According to r2SCAN+rVV10, the etch step (*Si)(*SiH)2SiH + Br2(g) → (*Si)(*SiH)2SiBr + HBr(g) (Br2 replacing H) on (110)-oriented silicon in which every top surface atom carries one H atom (cell area 1.25 nm²) (remark: its k-points omit Γ, so the gap may be too wide) has a calculated thin-slab energy gap before the reaction step, taking surface states into account of 2.07 eV and a calculated gap between the highest occupied and lowest unoccupied levels of the thin slab, surface states included, after the step and loss of any gaseous product of 2.08 eV.

At the HSE06-D3(BJ)//r2SCAN+rVV10 level, the etch step (*Ge)2(*GeH)GeBr + HBr(g) → (*Ge)2GeBr2 + *GeH2 (HBr breaking the Ge-Ge dimer bond) on Ge(100)-(2×1), with one H on each dimer atom (1.28 nm² cell) (remark: its k-points omit Γ, so the gap may be too wide) shows a calculated thin-slab energy gap before the reaction step, taking surface states into account of 1.75 eV, a position of the slab's highest filled level prior to reaction, with the vacuum level set to zero of -5.41 eV, a lowest unoccupied level of the slab relative to the vacuum level before reaction of -3.66 eV, a calculated electronic band gap of the thin slab in the transition structure, with surface states included of 1.47 eV and a calculated post-reaction thin-slab bandgap (products adsorbed, surface states included) of 1.80 eV.

At the HSE06-D3(BJ)//r2SCAN+rVV10 level, the etch step (*N)2SiF2 + SF4(g) → (*N)SiF3 + *N(SF3) (SF4 breaking the Si-N back bond; once the site has reacted with 1 HF; the site also has a dative bond to *NH2) on β-Si3N4(0001) with 6.0 NH2 and 6.0 NH per nm² (1.50 nm² cell) shows a calculated thin-slab energy gap before the reaction step, taking surface states into account of 4.39 eV, a position of the slab's highest filled level prior to reaction, with the vacuum level set to zero of -5.19 eV, a lowest unoccupied level of the slab relative to the vacuum level before reaction of -0.80 eV, a calculated gap between the highest occupied and lowest unoccupied levels of the thin slab, surface states included, after the step and loss of any gaseous product of 4.17 eV, a highest occupied orbital energy ε_HOMO of the slab relative to E_vac (post-step, any volatile product removed) of -6.01 eV and an E_LUMO of the reacted slab (E_vac = 0, any gas product removed) of -1.84 eV.

According to HSE06-D3(BJ)//r2SCAN+rVV10, the reaction O-H* + Ga(NMe2)3 → O-Ga(NMe2)2* + HNMe2 (first ligand exchange) on hydroxylated α-Al2O3(0001), with 15.3 bridging OH per nm² (1.37 nm² cell) has a calculated E_LUMO − E_HOMO of the thin slab before the step (surface states counted) of 5.65 eV, an ε_HOMO of the starting slab relative to the vacuum level of -6.32 eV, a slab LUMO energy relative to vacuum before the reaction step of -0.68 eV and a calculated thin-slab band gap with surface states for the activated complex of 3.95 eV.